Simulation summary

- titanium(IV) carbide (TiC) (space group Fm-3m), N in an interstitial position (N_i), another low-energy configuration, substitutional N on the C sublattice with the ejected C left off-lattice, N with 6 Ti and 1 C neighbors and 0.17 Å from the closest C site of the perfect crystal: DFT (r2SCAN) N LVM energy (lowest of 3 modes, fixed host) 62 meV, ħω_2 of N in the frozen host (ω1 ≤ ω2 ≤ ω3) 62 meV, highest vibrational mode energy ħω of N (host atoms fixed) 68 meV